When a neutral vacancy on the O sublattice (V_O) in Ga6Ca5O14 (space group Cmc21, #36) (O-rich) is calculated with r2SCAN, the E_form is 3.93 eV.
We ran r2SCAN on the (1 0 3) AlAg3 surface (space group P4/nmm, #129) and found that its surface energy is 0.87 J/m^2.